First-principles data

[rVV10] molybdenite (MoS2) (space group #194), sodium-for-molybdenum substitution (Na_Mo), sublattice concentration 1/18: substitution energy E_sub = 4.88 eV